First-principles data

Formula  System  Functional  Remark  Result
an extra Cu atom in amorphous Si2N2O  charge +2, mean over cells' lowest sites  DFT-r2SCAN  a learned potential made the glass; the guest binds to a flaw of the glass in some cells  Bader charge of Cu 1.00 e; net spin moment 1 μB
Al-terminated Al₃Ti(110) surface with one Al atom at 4.0 Å depth replaced by Zn  -  rev-vdW-DF2  this method missed its lab check on pure metals  substitution energy (Zn taken from solid Zn, Al returned to solid Al) 0.55 eV
SiI₃CH₂CHCH₂* → SiI₂CH₂CHCH₂* + I* on Ni/Si-terminated NiSi(111)  -  RPBE//rev-vdW-DF2  -  activation barrier from the adsorbed reactant 0.67 eV; energy of the transition state relative to the gas-phase reactant 0.24 eV
zirconium-doped HfO₂ in the polar Pca2_1 phase, Zr on 75% of cation sites  unstressed, one Zr₂₄Hf₈O₆₄ SQS, uniform polarization inversion, SA-type oxygen displacement across the cation planes, Pbcm structure on the path  r2SCAN+rVV10  -  volume per cation site (at the transition state) 32.84 Å³; computed band gap (at the transition state) 4.6 eV
isolated neutral Y–Lu diatomic system  lowest state identified, atoms colliding head-on, vs. initial relative kinetic energy  scalar-relativistic MP2  not checked against measurements; less sure, as one determinant describes the pair poorly  distance of closest approach (at 3000 eV) 0.511 Å
GaAs(110), with one OH on each top Ga and one H on each top As  etch step *Ga + *OH + HF(g) + HF(g) → *Ga-F + HF(g) + H2O(g) (HF turning OH into H2O, with a second HF as the proton's relay), simulation cell with a 1.35 nm² cross-section parallel to the surface  ωB97M-V//r2SCAN+rVV10  not checked against measurements; the surface is metastable, as it has a lower form  activation barrier (from the adsorbed state) 0.14 eV; transition-state energy (relative to the separated reactants) -1.15 eV; reverse barrier (from the adsorbed products) 0.31 eV; overall barrier (largest rise from any state to a later one, desorption included) 1.08 eV
interstitial W in amorphous Ru₅₀Ta₅₀  seeded in the largest open-volume sites and relaxed, site-averaged  RPBE on r2SCAN geometries  the same calculation in r2SCAN missed its lab check; a learned potential made the glass; some hops end in hardly any well; single hops understate the barrier to diffusion  barrier of the easiest single hop 1.49 eV
hydroxylated (-111) face of monoclinic-phase HfO₂ bearing 2.3 terminal and 2.3 bridging OH groups per square nanometer  adsorbed product of the step O-Hf(C5H5)(NMe2)2* + O3 → O-Hf(NMe2)2(C5H5O3)* (earlier: HfCp(NMe2)3 binds at O-H and loses NMe2 as HNMe2), coverage 0.76 × 10¹⁴ cm⁻²  r2SCAN on r2SCAN+rVV10 geometries  the product may have lower forms  shift of the vacuum level by the adsorbate (relative to the adsorbate-free surface) 0.24 eV